Simulation summary

With r2SCAN+rVV10, we obtain for C12H12Br2CuN2O3 (space group P-1, no. 2) an electrons per atom (filled shells, C 2p) of 2.5, a band centre from the valence band top (filled shells, C 2p) of -5.79 eV, an electrons per atom (filled shells, O 2p) of 4.9, a band centre from the valence band top (filled shells, O 2p) of -3.40 eV, an electrons per atom (filled shells, Br 4p) of 4.9 and a band centre from the valence band top (filled shells, Br 4p) of -3.31 eV.
Calculations on Au2 Eu1 Si2 (space group I4/mmm, no. 139) with DFT (r2SCAN) yield a largest spin moment within a sphere of 6.76 μB.
With DFT (r2SCAN), we obtain for CoNi2Cu (space group Pmmm) a colour CIELAB (L*) of 85, a colour CIELAB (a*) of 3, a colour CIELAB (b*) of 3 and a colour CIELAB (C*) of 4.
Calculations on Mo5 Ta6 Ti1 (space group Cmmm, no. 65) with DFT (r2SCAN) yield a mean Bader basin volume (Ti) of 10.8 Å³, a mean Bader basin volume (Ta) of 16.4 Å³ and a mean Bader basin volume (Mo) of 18.4 Å³.
Calculations on Ag2 Ca3 Mg1 (space group P4/mmm, no. 123) with DFT (r2SCAN) yield a mean Bader charge (Ca) of 1.29 e, a mean Bader charge (Mg) of -0.94 e and a mean Bader charge (Ag) of -1.46 e.
With DFT (r2SCAN), we obtain for Cu1 La1 Si3 (space group I4mm, no. 107) a formation energy of -0.42 eV/atom.
Calculations on Al1 Ni1 Pd1 Pt1 (space group Pmmm, no. 47) with DFT (r2SCAN) yield a resistivity times mean free path along worst axis of 14.0 ×10⁻¹⁶ Ω m² and a spin polarisation of current of 5 %.
Calculations on La1 N4 Nb1 Sr2 (space group Pmn21, no. 31) with r2SCAN + SOC yield a valence spin splitting of 14 meV, a valence spin splitting coefficient α of 0.20 eV Å and a conduction spin splitting of 0.00 meV.
Calculations on BaCaAu2 (space group P63/mmc) with DFT (r2SCAN) yield a volume of 30.2 Å³/atom.
Calculations on C4H12CuN2O4 (space group P21/c, no. 14) with r2SCAN+rVV10 yield a formation energy of -0.58 eV/atom.
With r2SCAN+rVV10, we obtain for Br6 La1 Pb1 Tl1 (space group P-31c, no. 163) an electrons per atom (filled shells, Tl 6s) of 2.0, a band centre from the valence band top (filled shells, Tl 6s) of -3.42 eV, an electrons per atom (filled shells, Tl 6p) of 0.8, an electrons per atom (filled shells, Pb 6s) of 2.0, a band centre from the valence band top (filled shells, Pb 6s) of -6.48 eV and an electrons per atom (filled shells, Pb 6p) of 1.4.
With DFT (r2SCAN), we obtain for Pt9 Rh1 Ti2 (space group P4/mmm, no. 123) a bulk modulus of 254 GPa.
Calculations on Cd1 Na1 Rb1 Se2 (space group P3m1, no. 156) with r2SCAN + SOC yield a valence spin splitting of 0.00 meV and a conduction spin splitting of 0.00 meV.
With DFT (r2SCAN), we obtain for Ni2 Si3 Zr3 (space group Cmcm, no. 63) a nearest neighbours (Ni–Si) of 2.28 Å and a nearest neighbours (Zr–Si) of 2.73 Å.
With hybrid DFT (HSE06), we obtain for K4As3 (space group Cmcm) a computed band gap of 0.59 eV.
With DFT (r2SCAN), we obtain for IrPtZn6 (space group Pmm2) (remark: metallic, and in good metals electrons carry most of the heat) a bulk over shear modulus of 2.99, a longitudinal sound speed of 4.25 km/s, a transverse sound speed of 2.04 km/s, a mean sound speed of 2.30 km/s, a Debye temperature of 285 K and a minimum lattice thermal conductivity of 0.80 W/(m K).
Calculations on Mg1 Rh3 Sc2 (space group P-3m1, no. 164) with DFT (r2SCAN) yield a resistivity times mean free path along worst axis of 16.0 ×10⁻¹⁶ Ω m².
With DFT (r2SCAN), we obtain for Y5ScAg6 (space group Cmmm) a resistivity times mean free path along worst axis of 14.9 ×10⁻¹⁶ Ω m².
Calculations on SrPuO3 (space group Imma) with r2SCAN shifted to the HSE06 gap yield an onset of direct absorption at 1 per μm of 3.42 eV, a computed onset above band gap of 0.33 eV, an onset of direct absorption at 10 per μm of 3.48 eV, a direct absorption at 589 nm of 0.00 per μm and an efficiency of an ideal solar cell 0.5 μm thick by direct absorption of 1.4 %.
With DFT (r2SCAN), we obtain for Al5 Hf1 Mn2 (space group I4/mmm, no. 139) a formation energy of -0.39 eV/atom.
With r2SCAN+rVV10, we obtain for Ag1 K2 Sb1 (space group Cmcm, no. 63) a field gradient Vzz (Sb) of -9.27 ×10²¹ V/m², a field gradient's asymmetry (Sb) of 0.77, a quadrupole coupling size (Sb) of 122 MHz and a highest NQR line (Sb) of 33.4 MHz.
Calculations on Dy2 Rh3 Si5 (space group Ibam, no. 72) with DFT (r2SCAN) yield a colour CIELAB (L*) of 71, a colour CIELAB (a*) of 3, a colour CIELAB (b*) of 2 and a colour CIELAB (C*) of 4.
With r2SCAN+rVV10, we obtain for Li2 Sn1 Te4 Zn1 (space group Pc, no. 7) a computed band gap of 1.34 eV.
Calculations on Co1 Na4 O3 (space group Cc, no. 9) with r2SCAN+U yield a nearest neighbours (Co–O) of 1.82 Å and a nearest neighbours (Na–O) of 2.21 Å.
Calculations on CsPuO2 (space group R-3m) with DFT (r2SCAN) yield a states at Fermi level with spin-orbit coupling of 0.14 per eV per atom.
Calculations on Nb2 Tc3 Zr1 (space group P4/mmm, no. 123) with DFT (r2SCAN) yield a mean Bader basin volume (Zr) of 13.3 Å³, a mean Bader basin volume (Nb) of 13.7 Å³ and a mean Bader basin volume (Tc) of 19.5 Å³.
Calculations on Au4 In1 Pd4 (space group I4/mmm, no. 139) with DFT (r2SCAN) yield a computed band gap with spin-orbit coupling of 0.00 eV.
Calculations on Ge2 Sr3 Zn1 (space group Pnma, no. 62) with DFT (r2SCAN) yield a nearest neighbours (Zn–Ge) of 2.61 Å and a nearest neighbours (Sr–Ge) of 3.15 Å.
With DFT (r2SCAN), we obtain for Ir5 Rh1 (space group Cmmm, no. 65) a unscreened plasma energy of free electrons of 9.20 eV, a least unscreened plasma energy over polarisations of 8.73 eV, a plasmonic quality −ε1/ε2 at 633 nm of 0.63, a sunlight absorbed by an opaque piece of 20 %, a daylight through a 10 nm film of 9 % and a width of hyperbolic range of 0.00 eV.
With DFT (r2SCAN), we obtain for Fe1 Nb3 Ta2 (space group Cmmm, no. 65) a states at Fermi level with spin-orbit coupling of 0.86 per eV per atom and a cohesive energy with spin-orbit coupling of 6.41 eV/atom.
Calculations on Ca4 Ni1 Zn1 (space group C2/c, no. 15) with DFT (r2SCAN) yield a resistivity times mean free path along worst axis of 33.3 ×10⁻¹⁶ Ω m² and a spin polarisation of current of -1 %.
With DFT (r2SCAN), we obtain for the 99Ru Mössbauer spectrum of Ru2 Ta1 (space group Pnma, no. 62) a mean isomer shift against Ru metal of -0.08 mm/s.